Computed values

MACE-MPA-0 (machine-learned potential) run on SnAg4Se5 in I4/m finished: G_VRH = 18.59 GPa, Hill-averaged Young's modulus = 49.91 GPa, stiffness matrix element C11 = 75.27 GPa, stiffness matrix element C12 = 35.56 GPa, stiffness matrix element C13 = 37.99 GPa, stiffness matrix element C33 = 108.5 GPa
PET-OMAD-S (machine-learned potential) run on Zn2AuTi in Fm-3m finished: G_VRH = 46.44 GPa, Hill-averaged Young's modulus = 124.9 GPa, stiffness matrix element C11 = 161.4 GPa, stiffness matrix element C12 = 120.1 GPa, stiffness matrix element C44 = 79.13 GPa, Poisson's ratio (Hill) = 0.344
r²SCAN run on CoCu7 in P21/m (remark: doubtful) finished: G_VRH = 55.61 GPa, Hill-averaged Young's modulus = 149.9 GPa, Poisson's ratio (Hill) = 0.348, aggregate compressional wave velocity VP = 5.104 km s⁻¹, polycrystalline shear wave velocity = 2.466 km s⁻¹, elastic-constant Debye temperature TD = 366.3 K
PET-OMat-S (machine-learned potential) run on ordered Cs0.25K0.75NaSe0.5Te0.5 in I4mm finished: G_VRH = 9.27 GPa, Hill-averaged Young's modulus = 23.56 GPa, highest zone-center phonon frequency of the computed cell = 200.9 cm^-1, alloy formation enthalpy from the P4mm parent compounds K2Na2SeTe and Cs2Na2SeTe = 6.351 meV/atom, Poisson's ratio (Hill) = 0.270, aggregate compressional wave velocity VP = 3.107 km s⁻¹
PET-OMat-S (machine-learned potential) run on Sn4AuPd2 in C2/m finished: G_VRH = 16.37 GPa, Hill-averaged Young's modulus = 45.70 GPa, Poisson's ratio (Hill) = 0.396, aggregate compressional wave velocity VP = 3.207 km s⁻¹, polycrystalline shear wave velocity = 1.333 km s⁻¹, elastic-constant Debye temperature TD = 158.4 K
GGA-PBEsol run on Sn6SiO8 in F-43m finished: G_VRH = 21.28 GPa, Hill-averaged Young's modulus = 54.68 GPa, stiffness matrix element C11 = 61.51 GPa, stiffness matrix element C12 = 32.85 GPa
MACE-MPA-0 (machine-learned potential) run on ordered Ta2W0.5Mo2.5 in P4/mmm finished: G_VRH = 94.15 GPa, Hill-averaged Young's modulus = 254.9 GPa, stiffness matrix element C11 = 501.3 GPa, stiffness matrix element C12 = 184.2 GPa, stiffness matrix element C13 = 185.1 GPa, stiffness matrix element C33 = 500.3 GPa
EAM (force field) run on Ta3W2Mo in P3m1 finished: G_VRH = 99.94 GPa, Hill-averaged Young's modulus = 263.0 GPa, stiffness matrix element C11 = 380.8 GPa, stiffness matrix element C12 = 174.2 GPa, stiffness matrix element C13 = 162.4 GPa, stiffness matrix element C33 = 382.6 GPa